{"formula": "Rb₂TiF₆", "sg": "P3̄m1", "xc": "LDA", "volume [Å³/atom]": 15}